According to RPBE on rescaled r2SCAN geometries, Cl migration by the interstitial mechanism in Mo2C (Pbcn) (remark: not checked against measurements; the lowest interstitial has a host atom off its site, which may take a high barrier to reach; in the undisturbed crystal it would dissolve less, bind to vacancies more strongly and perhaps move faster; the small cell strains the saddle, raising its energy; reaching this path from the most stable site may cost more) has an Em along [001] (no ZPE) of 0.63 eV and a diffusion barrier along [001] with r2SCAN zero-point correction of 0.61 eV.